DFT results

Randomly placed Ti vacancies in Ti5Si3 in P63/mcm (6.2 per 100 lattice sites, or 10% of the Ti sites, begun with parallel moments, atoms at rest, averaged over directions) was studied in LDA + Kubo-Greenwood on PBEsol geometries (remark: the host has few or slow carriers, so it may be off severalfold; relaxed without spin), where its spin-up residual resistivity (spin parallel to the initial moments) equals 490 μΩ·cm and its residual resistivity ρ_↓ of the spin channel antiparallel to the initial magnetic moments equals 490 μΩ·cm. Aluminum atoms randomly occupying cobalt lattice sites in cobalt monoaluminide in Pm-3m, no. 221 (24% Co-site defects, equivalent to 11.8 in every 100 lattice sites, spins initialized ferromagnetically, lattice vibrations neglected, direction-averaged) was studied in PBEsol + Kubo-Greenwood (remark: functionals differ widely on it), where its spin-up residual resistivity (spin parallel to the initial moments) equals 130 μΩ·cm and its residual resistivity ρ_↓ of the spin channel antiparallel to the initial magnetic moments equals 330 μΩ·cm. Within r2SCAN + Kubo-Greenwood on PBEsol geometries, osmium atoms randomly occupying aluminum lattice sites in Os₂Al₃ in I4/mmm, no. 139 (10% Al-site defects, equivalent to 6.0 in every 100 lattice sites, spins initialized ferromagnetically, lattice vibrations neglected, direction-averaged) (remark: over 15% unsure, as the sampled cells differ; some moments ended antiparallel, which may not be the lowest order; this functional tends to overestimate metals' moments) is found to have a residual resistivity ρ_↓ of the spin channel antiparallel to the initial magnetic moments of 510 μΩ·cm. Within r2SCAN + Kubo-Greenwood on PBEsol geometries, chemical (antisite) disorder in trinickel aluminide in Pm-3m, no. 221 (order parameter η = 0.74 (η = 1 ordered, η = 0 random), parallel initial spins, ions fixed at their sites, isotropic average over directions) (remark: not checked against measurements; the extrapolation to zero broadening is over 20% unsure; spin-orbit coupling, which is left out, would probably raise it; functionals differ widely on it; any ferromagnetism of this host is weak, and may not be real; this functional tends to overestimate metals' moments) is found to have a spin-up residual resistivity (spin parallel to the initial moments) of 69 μΩ·cm and a residual resistivity ρ_↓ of the spin channel antiparallel to the initial magnetic moments of 240 μΩ·cm.